Relaxed structures from a DFT study of interstitial Ta in Ge4SeS3 (P-1)

They can include metastable forms and reference structures, such as a clean host or a free molecule. Learned potentials proposed many of the starting structures, and made any amorphous part.

A periodic cell (Ge72S54Se18Ta, charge +2, atomic moments summing to 0.6 μB), relaxed in r2SCAN+rVV10:
145
Lattice="6.8548 8.5378 -10.6638 6.9353 8.5062 10.6651 10.3842 -8.4173 -10.6642" pbc="T T T"
Se 17.843 0.94 -17.824
Ge 14.595 1.208 -17.421
Ge 14.252 -0.914 -14.608
Ge 16.437 1.841 -14.625
Ge 13.063 4.729 -14.618
Ge 18.821 4.811 -14.63
Se 13.221 2.194 -14.405
Se 18.96 2.261 -14.403
S 16.628 -0.558 -14.328
S 15.437 5.096 -14.331
S 21.199 5.147 -14.317
S 16.099 2.264 -12.261
S 18.346 5.052 -12.262
S 13.778 -0.566 -12.247
S 10.324 2.195 -12.241
S 12.608 5.016 -12.235
S 11.418 -3.325 -12.05
Ge 15.957 4.676 -11.973
Ge 11.385 -0.819 -11.92
Ge 13.728 1.85 -11.916
Ge 10.23 4.61 -11.928
Ge 18.256 7.459 -11.901
Ge 12.579 7.427 -11.846
Ge 10.016 -7.501 -10.316
Ge 12.829 -4.062 -10.293
Ge 15.163 -1.614 -9.403
Ge 11.631 1.138 -9.354
Ge 8.122 3.969 -9.389
Ge 13.92 3.968 -9.371
Ge 9.189 -1.602 -9.342
Ge 17.446 1.166 -9.276
Ge 19.666 3.962 -9.312
Ge 10.483 6.709 -9.333
Ge 21.972 6.715 -9.327
Ge 16.238 6.79 -9.317
S 12.765 -2.012 -9.205
S 21.809 9.149 -9.206
S 10.123 -4.791 -9.127
S 8.082 6.398 -9.098
S 9.217 0.789 -9.042
S 15.062 0.77 -9.049
S 11.537 3.533 -9.037
S 17.297 3.572 -8.99
S 13.852 6.387 -9.047
S 19.604 6.37 -9.031
S 16.107 9.216 -9.035
S 10.477 9.086 -8.87
S 7.385 -4.933 -6.973
S 12.192 0.628 -7.005
S 11.008 6.317 -6.977
S 5.223 6.369 -6.989
Se 9.727 -2.002 -6.912
S 6.354 0.727 -6.935
Se 8.597 3.627 -6.901
Se 14.37 3.578 -6.873
S 16.751 6.399 -6.949
Se 13.227 9.232 -6.912
Se 19.029 9.256 -6.937
Ge 9.752 -4.541 -6.781
Ge 12.277 -1.794 -6.766
Ge 7.614 6.816 -6.772
Ge 14.547 1.034 -6.681
Ge 11.127 3.937 -6.656
Ge 5.382 3.952 -6.68
Ge 13.375 6.703 -6.673
Ge 19.135 6.737 -6.667
Ge 15.698 9.645 -6.657
Ge 6.468 -1.683 -6.625
Ge 8.732 1.098 -6.648
Ge 16.865 4.005 -6.62
Ge 9.699 9.793 -6.111
Ge 5.109 1.83 -3.993
Ge 10.859 1.883 -3.96
Ge 17.65 10.272 -3.953
Ge 14.239 13.24 -3.951
Ge 8.456 -1.032 -3.936
Ge 14.176 -0.989 -3.928
Ge 7.318 4.619 -3.945
Ge 13.159 4.653 -3.903
Ge 9.687 7.52 -3.935
Ge 15.449 7.459 -3.937
Ge 11.884 10.308 -3.899
Ge 16.633 1.951 -3.796
Ge 18.837 4.64 -3.793
Se 5.227 -0.694 -3.694
Se 10.974 -0.658 -3.732
Se 16.727 -0.578 -3.672
S 7.455 2.204 -3.655
Se 4.005 4.962 -3.654
Se 9.828 5 -3.744
Se 14.373 10.731 -3.69
S 13.239 2.223 -3.625
S 12.043 7.91 -3.631
S 17.827 7.865 -3.624
S 16.613 13.538 -3.642
Se 15.604 5.009 -3.498
S 18.99 2.263 -3.319
S 2.342 -0.737 -1.571
S 8.082 -0.642 -1.562
S 13.774 -0.616 -1.573
S 4.662 2.133 -1.557
S 10.354 2.2 -1.588
S 7.004 5.024 -1.566
S 9.19 7.849 -1.569
S 14.918 7.904 -1.565
S 12.636 5.07 -1.545
S 11.471 10.733 -1.538
S 13.717 13.601 -1.516
S 15.971 2.238 -1.419
Ge 7.975 1.786 -1.279
Ge 13.514 1.788 -1.259
Ge 6.802 7.452 -1.298
Ge 12.537 7.488 -1.265
Ge 11.271 13.156 -1.278
Ge 13.796 15.922 -1.323
Ge 4.614 4.568 -1.22
Ge 10.269 4.632 -1.241
Ge 9.125 10.239 -1.191
Ge 14.877 10.288 -1.196
Ge 2.422 1.604 -1.13
Ge 16.03 4.68 -0.522
Ge 11.588 1.136 1.249
Ge 5.925 1.074 1.254
Ge 8.178 3.911 1.324
Ge 10.448 6.776 1.293
Ta 1.76 2.112 1.389
Ge 13.815 4.012 1.365
Ge 12.793 9.621 1.356
S 5.768 3.495 1.536
S 11.453 3.558 1.627
S 8.064 6.345 1.603
S 10.401 9.199 1.623
S 12.675 12.045 1.619
S 13.761 6.444 1.662
S 2.781 3.369 3.429
S 8.616 3.515 3.701
Se 5.132 6.321 3.739
S 7.557 9.134 3.74
Ge 5.169 3.753 3.845
Se 10.894 6.398 3.8
Se 9.791 12.024 3.831
Ge 10.994 3.858 4.01
Ge 7.661 6.706 3.961
Ge 9.937 9.489 3.992
Ge 9.688 7.383 6.644

A periodic cell (Ge72S54Se18Ta, charge +4, atomic moments summing to 0.6 μB), relaxed in r2SCAN+rVV10:
145
Lattice="6.8548 8.5378 -10.6638 6.9353 8.5062 10.6651 10.3842 -8.4173 -10.6642" pbc="T T T"
Se 17.873 0.943 -17.798
Ge 14.589 1.214 -17.407
Ge 14.219 -0.842 -14.621
Ge 16.395 1.888 -14.63
Ge 13.062 4.751 -14.642
Ge 18.807 4.86 -14.627
Se 13.211 2.218 -14.419
Se 18.923 2.306 -14.365
S 15.437 5.113 -14.355
Se 14.352 -3.414 -14.346
S 16.597 -0.51 -14.339
S 21.188 5.159 -14.317
S 13.762 -0.529 -12.265
S 16.08 2.294 -12.267
S 12.608 5.028 -12.251
S 18.327 5.074 -12.267
S 10.316 2.214 -12.249
S 11.458 -3.308 -12.106
Ge 15.935 4.71 -11.99
Ge 11.372 -0.775 -11.932
Ge 13.708 1.893 -11.922
Ge 10.234 4.626 -11.932
Ge 12.584 7.428 -11.851
Ge 18.234 7.477 -11.904
Ge 10.008 -7.53 -10.282
Ge 12.912 -3.956 -10.306
Ge 9.231 -1.595 -9.393
Ge 15.231 -1.553 -9.386
Ge 11.601 1.185 -9.36
Ge 8.098 3.966 -9.381
Ge 13.897 4.004 -9.354
Ge 17.44 1.209 -9.26
Ge 19.645 3.993 -9.3
Ge 10.454 6.667 -9.344
Ge 21.958 6.696 -9.322
Ge 16.21 6.823 -9.311
S 10.211 -4.772 -9.191
S 12.821 -1.939 -9.242
S 21.811 9.138 -9.203
S 8.057 6.403 -9.096
S 13.82 6.422 -9.05
S 10.443 9.108 -9.122
S 9.208 0.808 -9.048
S 15.067 0.815 -9.035
S 11.51 3.577 -9.027
S 17.278 3.609 -8.992
S 19.587 6.394 -9.027
S 16.084 9.251 -9.041
S 7.452 -4.939 -7.012
S 12.186 0.651 -7.014
S 5.219 6.365 -6.984
S 10.953 6.385 -6.982
Se 15.529 -2.07 -6.916
Se 9.759 -2.017 -6.948
S 6.359 0.72 -6.941
Se 8.576 3.64 -6.887
Se 14.349 3.616 -6.857
S 16.722 6.426 -6.942
Se 13.134 9.276 -6.949
Se 19.019 9.281 -6.945
Ge 9.823 -4.557 -6.803
Ge 12.286 -1.758 -6.765
Ge 7.611 6.795 -6.766
Ge 6.497 -1.69 -6.657
Ge 8.734 1.103 -6.659
Ge 14.534 1.075 -6.671
Ge 5.371 3.948 -6.687
Ge 11.094 3.997 -6.652
Ge 13.326 6.753 -6.688
Ge 19.104 6.762 -6.668
Ge 15.63 9.677 -6.675
Ge 16.847 4.032 -6.639
Ge 9.649 9.83 -5.912
Ge 5.105 1.813 -4.06
Ge 8.451 -1.018 -3.964
Ge 10.853 1.89 -3.969
Ge 7.26 4.623 -3.963
Ge 17.636 10.308 -3.97
Ge 14.228 13.25 -3.955
Ge 14.157 -0.977 -3.93
Ge 13.117 4.649 -3.892
Ge 18.802 4.664 -3.853
Ge 9.649 7.54 -3.891
Ge 15.415 7.509 -3.918
Ge 11.874 10.307 -3.869
Ge 16.607 1.947 -3.838
Se 5.217 -0.686 -3.696
Se 10.966 -0.641 -3.742
Se 16.705 -0.572 -3.671
Se 9.751 5.032 -3.682
Se 14.357 10.734 -3.693
S 7.431 2.231 -3.646
S 13.231 2.233 -3.615
S 12.009 7.909 -3.605
S 17.795 7.896 -3.632
S 16.596 13.565 -3.64
Se 15.593 5.019 -3.498
S 18.963 2.286 -3.364
S 2.308 -0.693 -1.578
S 8.08 -0.638 -1.577
S 13.762 -0.609 -1.572
S 4.625 2.163 -1.586
S 10.35 2.198 -1.588
S 14.907 7.914 -1.554
S 6.788 5.062 -1.52
S 12.615 5.067 -1.534
S 9.123 7.86 -1.547
S 11.46 10.74 -1.526
S 13.697 13.623 -1.516
S 15.987 2.233 -1.433
Ge 7.978 1.774 -1.268
Ge 4.541 4.531 -1.346
Ge 6.702 7.552 -1.298
Ge 11.248 13.175 -1.28
Ge 13.767 15.935 -1.33
Ge 2.376 1.624 -1.185
Ge 13.499 1.78 -1.246
Ge 10.263 4.611 -1.181
Ge 12.524 7.495 -1.244
Ge 14.871 10.307 -1.191
Ge 9.126 10.245 -1.121
Ge 16.005 4.683 -0.833
Ge 5.953 1.124 1.205
Ge 11.574 1.16 1.249
Ge 8.173 3.959 1.327
Ge 13.855 4.011 1.324
Ge 10.452 6.802 1.293
Ge 12.787 9.623 1.355
Ta 1.794 2.14 1.491
S 5.758 3.528 1.543
S 11.484 3.58 1.612
S 8.071 6.383 1.609
S 13.802 6.432 1.627
S 10.395 9.22 1.621
S 12.655 12.045 1.62
S 2.783 3.356 3.462
S 8.624 3.547 3.693
S 7.551 9.161 3.75
Se 10.917 6.407 3.79
Se 9.775 12.04 3.84
Ge 5.195 3.778 3.855
Ge 11.011 3.871 3.996
Ge 7.672 6.733 3.968
Ge 9.928 9.508 3.992
Ge 9.68 7.401 6.606

A periodic cell (Ge72S54Se18Ta, charge -2, atomic moments summing to 0.6 μB), relaxed in r2SCAN+rVV10:
145
Lattice="6.8548 8.5378 -10.6638 6.9353 8.5062 10.6651 10.3842 -8.4173 -10.6642" pbc="T T T"
Se 17.812 0.898 -17.573
Ge 14.61 1.195 -17.344
Ge 18.953 4.737 -14.671
Ge 14.269 -0.851 -14.587
Ge 16.635 1.838 -14.589
Ge 13.128 4.745 -14.618
Se 14.362 -3.382 -14.368
S 16.649 -0.586 -14.352
Se 13.163 2.241 -14.27
S 15.51 5.026 -14.295
S 10.099 2.489 -12.251
S 12.595 5.116 -12.266
S 18.486 5.074 -12.279
S 11.475 -3.41 -12.158
S 13.8 -0.495 -12.203
S 16.711 2.137 -12.23
Ge 10.164 4.924 -11.998
Ge 16.155 4.466 -11.942
Ge 18.363 7.445 -11.918
Ge 12.566 7.509 -11.89
Ge 13.804 1.977 -11.791
Ge 11.513 -1.07 -11.73
Ge 11.614 1.644 -10.508
Ge 14.994 -1.576 -9.546
Ge 10.513 -7.336 -9.384
Ge 12.748 -4.458 -9.429
Ta 10.75 -0.455 -9.352
Ge 19.735 3.985 -9.388
Ge 13.906 4.066 -9.386
Ge 10.444 6.814 -9.351
Ge 17.397 1.151 -9.334
Ge 8.273 3.773 -9.297
Ge 16.293 6.783 -9.317
Ge 22.077 6.8 -9.334
S 11.532 3.704 -9.186
S 10.38 -4.894 -9.136
S 14.97 0.821 -9.141
S 17.334 3.575 -9.052
S 19.667 6.416 -9.056
S 10.369 9.248 -9.078
S 16.183 9.2 -9.064
S 8.114 6.418 -9.045
S 13.904 6.46 -9.043
S 21.93 9.238 -9.046
S 12.652 -2.054 -8.933
S 8.835 1.1 -8.931
Se 9.771 -1.918 -7.16
S 11.971 0.67 -7.207
S 7.57 -4.934 -6.983
Se 15.524 -2.033 -7.034
S 5.264 6.308 -6.985
S 11.03 6.367 -6.99
S 16.807 6.363 -6.955
Se 14.359 3.601 -6.901
Se 13.235 9.264 -6.923
Se 19.029 9.254 -6.863
Ge 9.937 -4.453 -6.783
S 6.203 0.696 -6.849
Ge 14.343 1.038 -6.809
Se 8.579 3.72 -6.784
Ge 11.128 3.938 -6.762
Ge 6.509 -1.715 -6.729
Ge 5.411 3.895 -6.718
Ge 16.893 3.948 -6.685
Ge 7.656 6.724 -6.729
Ge 13.378 6.737 -6.675
Ge 19.196 6.709 -6.696
Ge 15.739 9.621 -6.707
Ge 9.947 9.665 -6.722
Ge 8.621 1.123 -6.619
Ge 12.126 -1.555 -6.398
Ge 8.472 -1.107 -3.954
Ge 14.286 -1.088 -4.003
Ge 9.59 7.54 -3.959
Ge 11.903 10.298 -3.969
Ge 14.255 13.197 -4.015
Ge 16.628 1.803 -3.936
Ge 5.052 1.891 -3.928
Ge 10.9 1.9 -3.939
Ge 7.27 4.624 -3.914
Ge 13.098 4.604 -3.918
Ge 18.788 4.728 -3.899
Ge 17.625 10.361 -3.892
Se 8.796 10.628 -3.872
Ge 15.407 7.575 -3.839
Se 14.459 10.627 -3.802
Se 5.176 -0.626 -3.701
Se 10.977 -0.646 -3.744
S 18.988 2.328 -3.667
Se 9.767 5.015 -3.687
S 11.97 7.869 -3.686
S 10.921 13.491 -3.708
S 16.637 13.663 -3.7
S 7.431 2.217 -3.625
S 13.282 2.209 -3.602
Se 15.559 5.073 -3.545
S 17.742 7.999 -3.305
S 13.866 13.392 -1.669
S 13.856 -0.719 -1.607
S 2.204 -0.553 -1.595
S 8.088 -0.646 -1.585
S 16.344 1.644 -1.576
S 4.552 2.217 -1.566
S 10.358 2.169 -1.576
S 6.86 5.028 -1.557
S 12.614 5.045 -1.567
S 9.074 7.901 -1.591
S 11.62 10.634 -1.628
S 14.678 8.044 -1.543
Ge 13.949 1.675 -1.25
Ge 2.149 1.841 -1.307
Ge 7.975 1.768 -1.287
Ge 6.712 7.462 -1.312
Ge 12.311 7.467 -1.31
Ge 8.941 10.33 -1.315
Ge 14.526 10.671 -1.28
Ge 11.524 13.01 -1.326
Ge 4.488 4.622 -1.22
Ge 10.265 4.58 -1.209
Ge 15.995 4.533 -1.048
Ge 15.797 6.776 0.157
Ge 5.877 1.121 1.25
Ge 11.704 1.107 1.308
Ge 8.2 3.927 1.303
Ge 13.926 4.004 1.333
Ge 10.45 6.786 1.274
Ge 12.908 9.499 1.432
S 13.72 6.381 1.545
S 5.819 3.528 1.578
S 11.566 3.509 1.625
S 8.065 6.331 1.578
S 10.372 9.171 1.615
S 12.786 11.941 1.604
S 2.942 3.509 3.605
S 8.72 3.477 3.67
S 7.464 9.162 3.674
Se 10.916 6.367 3.772
Se 9.812 12.026 3.759
Ge 5.296 3.88 3.935
Ge 7.624 6.752 3.937
Ge 9.89 9.474 3.939
Ge 11.079 3.857 3.989
Ge 9.597 7.531 6.701
Se 6.428 7.644 6.78
Ge 6.733 7.588 9.334

A periodic cell (Ge32S24Se8Ta, charge +3, atomic moments summing to 1.3 μB), relaxed in r2SCAN+rVV10 with forces of up to 0.14 eV/Å left:
65
Lattice="2.3529 -11.3034 -0.0003 -11.5463 -0.0593 -0.0006 -3.515 2.8268 -10.6645" pbc="T T T"
Ge -11.415 0.991 -9.74
Ge -1.29 -7.201 -9.526
Ge -6.673 -7.388 -9.441
Ge -4.538 -4.59 -9.361
Ge -7.874 -1.879 -9.429
Ge -2.244 -1.927 -9.45
Ge -10.386 -4.627 -9.273
Ge -5.694 1.151 -9.302
S -9.093 -7.881 -9.16
S -10.322 -2.301 -9.16
S -13.81 0.502 -9.201
S -7.959 0.606 -9.151
S -3.52 -7.779 -9.053
S -4.628 -2.184 -9.064
S -12.743 -4.955 -9.041
S -6.901 -5.001 -9.035
Se -0.615 -7.739 -7.18
S -10.869 0.576 -7.232
S -5.153 0.671 -7.066
S -9.782 -5.026 -7.039
S -4.021 -4.971 -6.968
Se -6.385 -7.837 -6.936
Se -7.5 -2.167 -6.912
Se -1.734 -2.04 -6.941
Ge -10.741 -1.776 -6.756
Ge -8.536 0.942 -6.752
Ge -2.804 1.058 -6.794
Ge -9.683 -7.398 -6.722
Ge -7.356 -4.691 -6.664
Ge -4.984 -1.775 -6.697
Ge -3.91 -7.358 -6.586
Ge -1.674 -4.559 -6.577
Ge -9.84 -9.623 -4.295
Ge -2.039 -6.678 -3.953
Ge -5.331 -3.864 -4
Ge -4.31 -9.539 -3.888
Ge -7.756 -6.899 -3.861
Ge -11.096 -3.769 -3.934
Ge -8.79 -1.181 -3.881
Ge -3.014 -1.019 -3.894
Se -11.054 -6.319 -3.805
Se -6.265 -0.737 -3.769
S -1.938 -9.085 -3.681
Se -5.231 -6.424 -3.739
S -8.699 -3.609 -3.678
S -2.938 -3.451 -3.68
Se -12.044 -0.673 -3.525
S -7.649 -9.329 -3.449
S 1.002 -9.049 -1.881
S -8.124 -6.399 -1.554
S -2.368 -6.26 -1.588
S -5.789 -3.548 -1.635
S -3.462 -0.627 -1.567
S -9.022 -0.859 -1.51
Ta -8.622 -10.608 -1.385
S -4.542 -9.073 -1.396
S -0.1 -3.574 -1.449
Ge -1.333 -9.526 -1.349
Ge -10.515 -6.715 -1.331
Ge -4.717 -6.641 -1.252
Ge -8.182 -3.959 -1.345
Ge -2.531 -3.873 -1.328
Ge -5.83 -1.123 -1.3
Ge -6.512 -9.5 -0.308
Ge -0.102 -1.559 -0.345

A periodic cell (Ge72S54Se18Ta, charge +3, atomic moments summing to 1.3 μB), relaxed in r2SCAN+rVV10:
145
Lattice="6.8548 8.5378 -10.6638 6.9353 8.5062 10.6651 10.3842 -8.4173 -10.6642" pbc="T T T"
Ge 14.571 1.163 -17.424
Ge 14.321 -0.996 -14.955
Ge 13.084 4.765 -14.681
Ge 18.826 4.741 -14.641
Ge 16.437 1.723 -14.496
Se 13.187 2.257 -14.452
S 15.467 5.057 -14.361
S 21.209 5.143 -14.397
S 16.511 -0.698 -14.069
S 13.619 -0.483 -12.5
S 10.284 2.243 -12.264
S 12.586 5.048 -12.301
S 18.37 5.071 -12.283
S 11.471 -3.39 -12.204
S 16.032 2.254 -12.198
Ta 15.545 -1.996 -12.015
Ge 11.263 -0.977 -12.009
Ge 13.642 1.929 -11.967
Ge 10.189 4.663 -11.998
Ge 15.969 4.7 -11.996
Ge 12.541 7.436 -11.911
Ge 18.314 7.49 -11.925
Ge 14.853 -1.458 -9.522
Ge 10.512 -7.403 -9.433
Ge 9.273 -1.646 -9.444
Ge 11.582 1.173 -9.38
Ge 8.131 3.974 -9.409
Ge 13.87 4.021 -9.44
Ge 19.768 4.003 -9.407
Ge 10.428 6.73 -9.361
Ge 16.22 6.791 -9.403
Ge 22.018 6.841 -9.378
Ge 12.724 9.405 -9.445
Ge 12.769 -4.411 -9.297
Ge 17.31 1.193 -9.278
S 10.501 -4.92 -9.118
S 12.619 -2.035 -9.071
S 9.214 0.762 -9.061
S 17.337 3.512 -9.137
S 11.506 3.582 -9.095
S 8.046 6.383 -9.058
S 13.824 6.428 -9.068
S 19.628 6.421 -9.095
S 10.343 9.153 -9.08
S 16.142 9.199 -9.122
S 21.918 9.269 -9.121
S 14.96 0.851 -9.048
S 7.607 -4.965 -7.044
Se 9.768 -2.07 -6.951
S 6.374 0.712 -6.993
S 12.116 0.762 -6.993
S 5.213 6.341 -6.99
S 10.959 6.377 -6.994
S 16.766 6.354 -7.048
Se 18.994 9.28 -6.965
Se 8.609 3.591 -6.917
Se 14.379 3.638 -6.94
Se 7.438 9.229 -6.931
Se 13.198 9.282 -6.95
Ge 15.72 9.691 -6.775
Ge 9.954 -4.589 -6.693
Ge 6.519 -1.699 -6.697
Ge 8.743 1.068 -6.681
Ge 5.381 3.938 -6.699
Ge 11.119 3.973 -6.713
Ge 16.899 3.973 -6.707
Ge 7.583 6.694 -6.687
Ge 13.327 6.744 -6.689
Ge 19.127 6.756 -6.737
Ge 9.946 9.559 -6.733
Ge 12.232 -1.618 -6.603
Ge 14.454 1.14 -6.59
Ge 8.456 -1.075 -3.966
Ge 14.191 -0.981 -3.964
Ge 10.838 1.866 -4.003
Ge 16.611 1.948 -3.971
Ge 13.076 4.657 -3.966
Ge 15.386 7.556 -4.005
Ge 17.6 10.365 -3.967
Ge 14.252 13.211 -3.997
Ge 5.068 1.932 -3.908
Ge 18.896 4.734 -3.861
Ge 9.555 7.507 -3.891
Ge 11.825 10.334 -3.942
Se 10.966 -0.662 -3.757
Se 16.714 -0.601 -3.825
Ge 7.337 4.575 -3.842
Se 15.601 5.035 -3.755
Se 14.358 10.688 -3.779
Se 5.154 -0.598 -3.723
S 7.444 2.148 -3.664
S 13.209 2.242 -3.695
Se 9.855 5 -3.729
S 17.735 7.948 -3.691
Se 8.586 10.615 -3.712
S 16.614 13.594 -3.693
S 18.991 2.302 -3.634
S 11.915 7.936 -3.639
Se 4.092 5.06 -3.48
S 13.746 13.543 -1.65
S 2.225 -0.662 -1.595
S 8.061 -0.685 -1.589
S 13.827 -0.593 -1.6
S 10.358 2.171 -1.631
S 16.111 2.225 -1.616
S 12.693 5.066 -1.594
S 14.907 7.9 -1.642
S 11.465 10.775 -1.584
S 7.09 4.849 -1.479
S 4.47 2.079 -1.428
S 9.252 7.967 -1.402
Ge 11.361 13.19 -1.366
Ge 2.049 1.725 -1.293
Ge 7.979 1.735 -1.332
Ge 13.72 1.831 -1.33
Ge 10.335 4.587 -1.276
Ge 16.029 4.651 -1.263
Ge 12.551 7.484 -1.296
Ge 14.842 10.322 -1.286
Ge 13.647 15.949 -1.327
Ge 9.115 10.408 -1.233
Ge 4.495 4.092 -0.323
Ge 7.284 7.55 -0.298
Ge 8.27 3.879 0.951
Ge 11.668 1.118 1.217
Ge 10.702 6.847 1.226
Ge 13.993 3.979 1.269
Ge 12.842 9.659 1.313
S 5.861 3.373 1.49
S 8.257 6.339 1.496
S 11.622 3.547 1.562
S 13.857 6.4 1.589
S 10.456 9.236 1.617
S 12.695 12.064 1.592
S 8.708 3.523 3.443
Se 5.181 6.37 3.449
S 2.974 3.478 3.593
S 7.558 9.138 3.605
Se 10.938 6.404 3.711
Se 9.791 12.055 3.758
Ge 5.317 3.86 3.891
Ge 11.048 3.864 3.905
Ge 7.663 6.758 3.916
Ge 9.973 9.537 3.963
Ge 9.598 7.468 6.711

A periodic cell (Ge32S24Se8Ta, charge +3, atomic moments summing to 1.3 μB), relaxed in r2SCAN+rVV10 with forces of up to 0.13 eV/Å left:
65
Lattice="2.3529 -11.3034 -0.0003 -11.5463 -0.0593 -0.0006 -3.515 2.8268 -10.6645" pbc="T T T"
Ge -10.09 -4.122 -10.268
Ge -1.431 -7.658 -10.147
Ge -6.769 -7.43 -9.487
Ge -7.857 -1.742 -9.387
Ge -2.316 -1.723 -9.403
Ge -11.458 0.894 -9.387
Ge -4.618 -4.587 -9.324
Ge -5.647 0.951 -9.312
S -12.924 -5.037 -9.189
S -10.271 -2.092 -9.244
S -9.105 -7.994 -9.114
S -3.479 -7.945 -9.109
Ta -10.817 -6.348 -9.055
S -7.001 -5.025 -9.103
S -13.858 0.635 -9.114
S -8.017 0.62 -9.063
S -4.668 -2.168 -9.048
S -9.902 -5.209 -7.071
Se -6.386 -7.854 -6.979
Se -0.494 -7.651 -7.037
S -4.15 -4.995 -6.988
Se -1.757 -2.102 -6.96
S -10.895 0.506 -7.031
S -5.113 0.659 -6.964
Se -7.533 -2.21 -6.905
Ge -7.484 -4.767 -6.76
Ge -1.777 -4.633 -6.757
Ge -10.766 -1.912 -6.773
Ge -2.718 1.078 -6.751
Ge -3.885 -7.398 -6.689
Ge -5 -1.76 -6.659
Ge -8.536 0.931 -6.709
Ge -9.94 -7.248 -5.763
Ge -4.056 -9.577 -4.064
Ge -1.933 -6.77 -3.953
Ge -5.334 -3.838 -4.013
Ge -8.802 -1.197 -4.031
Ge -3.1 -1.08 -4.004
Ge -9.841 -9.586 -3.864
Ge -11.1 -3.907 -3.942
Ge -7.648 -6.847 -3.836
Se -5.153 -6.418 -3.752
Se -12.097 -0.78 -3.805
S -1.712 -9.156 -3.662
S -2.953 -3.494 -3.714
Se -6.308 -0.776 -3.726
S -8.705 -3.598 -3.644
S -7.488 -9.218 -3.488
Se -10.981 -6.418 -3.524
S -4.539 -9.232 -1.603
S -5.757 -3.561 -1.629
S -0.053 -3.53 -1.565
S -9.222 -0.765 -1.594
S -3.416 -0.703 -1.612
S 1.193 -9.224 -1.451
S -2.357 -6.318 -1.544
Ge -4.622 -6.86 -1.378
S -8.032 -6.337 -1.413
Ge -11.6 -1.209 -1.373
Ge -1.269 -9.619 -1.271
Ge -8.148 -3.811 -1.281
Ge -2.496 -3.837 -1.331
Ge -6.827 -9.731 -1.227
Ge -5.772 -1.155 -1.226
Ge 1.21 -6.834 -0.656

A periodic cell (Ge32S24Se8Ta, charge +3, atomic moments summing to 1.3 μB), relaxed in r2SCAN+rVV10:
65
Lattice="2.3529 -11.3034 -0.0003 -11.5463 -0.0593 -0.0006 -3.515 2.8268 -10.6645" pbc="T T T"
Ge -11.709 1.199 -10.329
Ge -1.206 -7.359 -9.5
Ge -6.88 -7.468 -9.393
Ge -4.58 -4.552 -9.36
Ge -8 -1.823 -9.421
Ge -5.698 1.062 -9.375
Ge -10.287 -4.722 -9.309
Ge -2.216 -1.663 -9.341
S -9.287 -8.044 -9.087
S -3.568 -7.804 -9.12
S -12.74 -4.976 -9.118
S -6.961 -5.029 -9.072
S -10.372 -2.31 -9.06
S -4.615 -2.119 -9.076
S -13.722 0.756 -9.063
S -8.064 0.603 -9.049
Ta -10.221 -9.341 -7.209
S -4.072 -4.95 -7.023
S -10.778 0.475 -6.984
Se -6.439 -7.831 -6.931
Se -0.768 -7.624 -6.875
Se -7.495 -2.184 -6.925
Se -1.768 -2.027 -6.883
S -5.265 0.645 -6.913
S -9.743 -4.967 -6.838
Ge -3.945 -7.358 -6.716
Ge -7.309 -4.689 -6.677
Ge -1.715 -4.561 -6.7
Ge -10.788 -1.933 -6.676
Ge -4.99 -1.781 -6.697
Ge -8.424 0.983 -6.663
Ge -9.777 -7.049 -5.856
Ge -3.286 1.256 -5.904
Ge -8.728 -1.249 -4.099
Ge -4.203 -9.578 -3.995
Ge -1.938 -6.738 -4.045
Ge -11.046 -3.886 -3.984
Ge -5.33 -3.858 -4.001
Ge -9.847 -9.608 -3.913
Ge -7.622 -6.867 -3.942
Ge -3.042 -1.101 -3.947
Se -5.159 -6.408 -3.794
Se -12.08 -0.796 -3.773
S -7.487 -9.248 -3.691
S -1.762 -9.18 -3.727
Se -10.952 -6.449 -3.679
S -8.651 -3.616 -3.694
S -2.948 -3.481 -3.714
Se -6.279 -0.788 -3.729
S -2.277 -6.343 -1.665
S -9.293 -0.7 -1.677
S -4.576 -9.214 -1.617
S -7.952 -6.471 -1.592
S -5.753 -3.583 -1.606
S 0.002 -3.529 -1.617
S -3.383 -0.727 -1.569
S 1.249 -9.241 -1.469
Ge -8.129 -4.028 -1.353
Ge -6.971 -9.542 -1.318
Ge -4.643 -6.785 -1.273
Ge -2.388 -3.927 -1.337
Ge -0.14 -1.133 -1.28
Ge -5.773 -1.18 -1.248
Ge -1.12 -9.651 -1.135
Ge -10.25 -6.934 -0.932

A periodic cell (Ge32S24Se8Ta, charge +1), relaxed in r2SCAN+rVV10:
65
Lattice="2.3529 -11.3034 -0.0003 -11.5463 -0.0593 -0.0006 -3.515 2.8268 -10.6645" pbc="T T T"
Ge -12.713 -7.406 -9.862
Ge -4.784 -4.411 -9.518
Ge -10.273 -4.604 -9.383
Ge -8.041 -1.767 -9.388
Ge -6.816 -7.461 -9.329
Ge -2.292 -1.758 -9.347
Ge -11.494 1.002 -9.332
Ge -5.697 1.077 -9.291
S -3.502 -7.671 -9.15
S -12.759 -5.008 -9.249
S -4.743 -2.016 -9.165
S -9.214 -7.879 -9.072
S -7.069 -5.014 -9.126
S -10.43 -2.205 -9.105
S -13.891 0.599 -9.037
S -8.077 0.647 -9.046
Ta -2.932 -5.764 -7.75
Se -0.75 -7.61 -7.169
S -9.901 -4.998 -7.028
S -10.953 0.607 -6.997
S -5.259 0.778 -6.958
S -4.601 -4.516 -6.921
Se -7.561 -2.169 -6.896
Se -6.291 -7.823 -6.833
Se -1.773 -2.156 -6.828
Ge -9.766 -7.385 -6.743
Ge -7.488 -4.706 -6.708
Ge -10.826 -1.797 -6.714
Ge -5.057 -1.694 -6.741
Ge -8.584 0.981 -6.655
Ge -2.897 1.153 -6.699
Ge -3.821 -7.368 -5.736
Ge -1.704 -4.545 -5.632
Ge -9.876 -9.605 -4.032
Ge -4.125 -9.572 -4.025
Ge -7.765 -6.839 -4.014
Ge -11.03 -3.966 -4.048
Ge -8.766 -1.259 -3.984
Ge -3.109 -1.007 -3.989
Ge -1.821 -6.845 -3.876
Ge -5.575 -3.725 -3.943
Se -5.249 -6.289 -3.775
S -3.084 -3.469 -3.753
Se -12.122 -0.815 -3.786
S -7.516 -9.241 -3.709
Se -10.885 -6.492 -3.732
Se -6.265 -0.826 -3.702
S -1.723 -9.22 -3.636
S -8.55 -3.653 -3.636
S -0.068 -3.546 -1.69
S -4.603 -9.171 -1.633
S 1.168 -9.197 -1.614
S -8.027 -6.446 -1.598
S -2.354 -6.313 -1.609
S -9.22 -0.771 -1.622
S -3.445 -0.709 -1.575
S -5.765 -3.571 -1.549
Ge -6.977 -9.645 -1.37
Ge -2.444 -3.873 -1.383
Ge -1.223 -9.612 -1.274
Ge -4.731 -6.792 -1.274
Ge -8.169 -4.006 -1.267
Ge -11.6 -1.201 -1.327
Ge -10.387 -6.84 -1.199
Ge -5.826 -1.142 -1.197
